Simulation summary

Within HISS, substitutional Zn on an Al site near the amorphous Al2O3/amorphous InGaZn4O7 interface (z = 0.9 Å into a-Al2O3 (z = 0 at interface 2), bonding neighbors: 5 O) (remark: one site in one model; involves a charge at which the stack's own anions bond to each other; not converged with the cell's size; the same calculation in HSE06 missed its lab check) is found to have an E(+1/0) − EV, with EV of amorphous InGaZn4O7 of 1.22 eV.